## amorphous SiO2 with 1.4 free OH per nm², etch step (*O)SiF3 + HF(g) + NH3(g) → *OH + NH3(g) + SiF4(g) (HF breaking the last Si-O back bond, with NH3 as the proton's relay; once the site has reacted with 2 HF), at the Si that starts bonded to F at 1.56, F at 1.57, F at 1.58 and O at 1.59 Å, whose 1.59 Å bond breaks, 1.45 nm² cell
r2SCAN+rVV10 results
remark: one patch of a glass that a learned potential made; one site of one small amorphous model; the surface is metastable, as it has a lower form
slab valence band maximum (VBM) including surface states, relative to vacuum, before reaction: -7.97 eV
lowest unoccupied level of the slab relative to the vacuum level before reaction: -2.32 eV
highest occupied eigenvalue of the reacted slab, referenced to the vacuum level, with no gas-phase products present: -7.60 eV
vacuum-aligned lowest unoccupied level of the product slab, free of gaseous products: -1.95 eV

## (2×1)-reconstructed Si(100) surface with each dimer atom capped by a single H, etch step (*Si)2(*SiH)Si• + SF4(g) → (*Si)2(*SiH)SiF + SF3(g) (the dangling bond taking F from SF4), simulation cell of 1.18 nm²
r2SCAN+rVV10 results
remark: a structure isn't fully relaxed; its k-points omit Γ, so the gap may be too wide
highest occupied eigenvalue of the reacted slab, referenced to the vacuum level, with no gas-phase products present: -5.44 eV
vacuum-aligned lowest unoccupied level of the product slab, free of gaseous products: -3.78 eV